{"formula": "polar orthorhombic (Pca21) Hf0.25Zr0.75O2 with Sr on 3.12% of the cation sites and compensating vacancies on 1.56% of the O sites", "case": "stress-free, one quasi-random Zr24Hf7SrO63 cell", "xc": "HSE06", "remark": "not checked against measurements", "K_VRH [GPa]": 201, "shear modulus G (VRH) [GPa]": 103}
{"formula": "YAl3N4", "sg": "Cm", "case": "Ni on Y's site, an ordered alloy", "xc": "HSE06", "remark": "a charge may not be stable; the carriers may be the host's own; this method missed its lab check", "most positive stable charge [e]": 4}